Calculated properties

RuZn4(110) surface [I4/m, no. 87] (8.8 Å thick film) was studied in MACE-MPA-0 (machine-learned potential), where its surface energy per unit area equals 0.93 J m-2. Within DFT (LDA), a freestanding sheet of ThOI2 [R3m, no. 160] (1 layer thick) (remark: doubtful: it includes the strain energy of another functional's geometry) is found to have a formation enthalpy of -2.64 eV atom⁻¹.